First-principles data

formula & space group & system & method & remark & result & measured \\
\hline
erbium molybdenum carbide (Er₂Mo₂C₃) & C2/m & - & r2SCAN & 4f moments left out & net moment 0.00 μB/atom & - \\
scandium platinum germanide (ScPt₇Ge₂) & I4/mmm & - & isotropic Eliashberg theory in r2SCAN & - & superconducting temperature by isotropic Eliashberg theory in r2SCAN 0.0 K & - \\
C-type GaP3O9 & Cc & - & r2SCAN, static, by perturbation theory & - & largest static d for like polarisations 0.21 pm/V; powder-averaged static d 0.144 pm/V & - \\
calcium aluminum oxide (Ca₃Al₂O₆) & R3̄ & - & HSE06 & - & computed least direct gap 4.99 eV & - \\
SiS & Pnma & - & HSE06 with spin-orbit coupling & - & computed band gap 0.35 eV & - \\
scandium nickel rhodium silicide (ScNiRhSi₃) & I4/mmm & - & r2SCAN & - & energy of formation -0.79 eV/atom & - \\
Ag₂CdZn₃Ga₂Se₈ (011) surface & P1 & - & r2SCAN & - & surface energy 0.28 J/m2 & - \\
hcp Tm (101̄0) surface & - & - & r2SCAN+rVV10 & - & surface energy 1.34 J/m2 & - \\
nickel silicide (Ni₂Si) & P6̄2m & (101̄1)-oriented surface, non-spin-polarized & r2SCAN & - & surface energy 2.02 J/m2 & - \\
monoclinic LaTaO₄ (001) surface & - & - & r2SCAN & - & surface energy 1.01 J/m2 & - \\
Sm₂O₂(CN₂) & P3̄m1 & - & HSE06 & 4f levels left out & computed band gap 5.05 eV & - \\
Be₂Pb₂AsP₃ & C2 & - & r2SCAN+rVV10 & - & net moment 0.00 μB/atom & - \\
titanium vanadium oxide (Ti₂V₄O₉) & P3̄c1 & temperature: 300, grain: 50, mass of: Ti, mass: 17.0 & Boltzmann equation in r2SCAN+U, with Ti's mass set to 17 & without scattering by spins & mean lattice thermal conductivity at 300 K by the Boltzmann equation in r2SCAN+U, with one element's mass changed 16.26 W/(m K); lattice thermal conductivity in its best direction at 300 K by the Boltzmann equation in r2SCAN+U, with one element's mass changed 16.42 W/(m K); lattice thermal conductivity in its worst direction at 300 K by the Boltzmann equation in r2SCAN+U, with one element's mass changed 15.94 W/(m K); ratio of the best direction's lattice thermal conductivity to the worst's at 300 K by the Boltzmann equation in r2SCAN+U, with one element's mass changed 1.03; mean lattice thermal conductivity with one isotope of each element at 300 K by the Boltzmann equation in r2SCAN+U, with one element's mass changed 16.40 W/(m K); lattice thermal conductivity along a at 300 K by the Boltzmann equation in r2SCAN+U, with one element's mass changed 16.42 W/(m K) & - \\
hexagonal Y₂O₂S & - & - & HSE06 & - & computed band gap 4.14 eV & band gap = 4.7 eV \\
Lu₆Ge₄O₁₇ & P2/c & - & Meep, on r2SCAN with the gap of HSE06 & - & efficiency of a flat lens's zone at 633 nm 17.5 % & - \\
SrGa2O4 & P21/c & - & r2SCAN & - & bulk modulus 83 GPa & - \\
Ta₂GeC & P6₃/mmc & - & r2SCAN & - & energy of formation -0.54 eV/atom & - \\
actinium platinum selenide (Ac₂PtSe) & R3̄m & - & r2SCAN+rVV10 & - & energy of formation -1.70 eV/atom & - \\
SmCuSb2 & P4/nmm & - & PBEsol & 4f moments left out & net moment 0.00 μB/atom & - \\
Ba3CeS7 & Imm2 & - & r2SCAN+rVV10 & - & volume 27.6 Å³/atom & - \\
CrAs & P63/mmc & (10-10) surface & r2SCAN & - & surface energy 1.39 J/m2 & - \\
Bi₂OTe₂ & P4/nmm & - & G0W0 from r2SCAN (with r2SCAN's spin-orbit coupling added) & - & computed least direct gap by G0W0 with spin-orbit coupling 0.65 eV; computed excess of the least direct gap over the band gap by G0W0 with spin-orbit coupling 0.12 eV & - \\
Hf4BN3 & P4/mmm & - & r2SCAN & - & volume 12.2 Å³/atom & - \\
C15 TaV₂ (111) surface & - & - & r2SCAN & - & surface energy 2.92 J/m2 & - \\